Calculated properties

According to DFT (r2SCAN), CuTlF$_3$ (I4/mcm) has a first-neighbor distance r(Cu–F) of 1.88 Å and a first-neighbor distance r(Tl–F) of 2.91 Å.
According to r²SCAN+rVV10, ErGdCl$_6$ (C2) has a net magnetisation (Er-4f moments not included) of 7 μB per formula unit and a magnetisation without the erbium 4f contribution of 0.34 T.
According to r²SCAN+rVV10, PdGa2I8 (C2/m) has a centre of gravity of the occupied I 5p states with respect to the top of the valence band of -1.82 eV.
At the r²SCAN+rVV10 level, Cu$_3$P$_2$S$_8$ (P$\bar{3}$m1) shows a cell volume per atom of 21 Å3/atom.
At the r²SCAN+rVV10 level, C$_{18}$H$_9$BO$_3$ (C2/c) shows an electron density-of-states effective mass of 3.1 m0, a conduction-band effective DOS at 300 K of 1.4e+20 cm^-3, an energy distance from the lowest conduction band to the next of 0.43 eV, a hole effective mass m$_h$* of 6.0 m0, a hole DOS effective mass of 7.4 m0 and a N$_V$ (300 K) of 5e+20 cm^-3.
At the r²SCAN shifted to the HSE06 gap level, RbPt3AlO8 (Cm) shows a n at 589 nm along the indicatrix axis 4° from the crystallographic c axis of 2.37, an index of refraction at 589 nm approximately perpendicular to the bc-plane of 2.56 and an index of refraction along b at a wavelength of 589 nm of 2.58.
According to r²SCAN+rVV10 shifted to the HSE06 gap, NpO2Br2 (I4/mmm) has a computed absorption onset relative to the band gap of 0.37 eV, a lowest photon energy with direct absorption coefficient α$_{dir}$ ≥ 10 μm⁻¹ of 2.36 eV, an optical absorption coefficient for vertical transitions at a wavelength of 589 nm of 0.059 per μm and an ideal solar cell efficiency for a 0.5 μm thick absorber with direct absorption only of 14.6 %.
According to DFT (r2SCAN), AuAs (P4$_2$/mmc) (remark: metallic, and in good metals electrons carry most of the heat) has a bulk-to-shear modulus ratio of 5.95, a v$_l$ of 3.35 km/s, a transverse acoustic velocity of 1.24 km/s, a mean sound velocity v$_m$ of 1.41 km/s, a Debye temperature θ$_D$ of 145 K and a κ$_{ph}$,min of 0.39 W/mK.
According to DFT (r2SCAN), In2Nb3F9 (C2/m) has a m$_e$* of 22.00 m0.
According to DFT (r2SCAN), TlPtP$_2$O$_8$ (R$\bar{3}$) has a computed fundamental gap including spin–orbit effects of 0.00 eV.
According to DFT (r2SCAN), Ir$_2$Sc$_3$Si$_4$ (C2/m) has a Sc 3d orbital occupancy per atom of 1.9, an E$_F$-referenced center of mass of the occupied Sc 3d partial DOS of -2.43 eV, an Ir 5d orbital occupancy per atom of 8.1, an E$_F$-referenced center of mass of the occupied Ir 5d partial DOS of -3.86 eV, a Si 3p orbital occupancy per atom of 3.0 and an E$_F$-referenced center of mass of the occupied Si 3p partial DOS of -4.07 eV.
According to r²SCAN+U, CuHgSe$_2$O$_6$ (P2$_1$/c) has an absolute value of the spin moment μ$_S$ at the Cu site (SOC included) of 0.71 Bohr magnetons.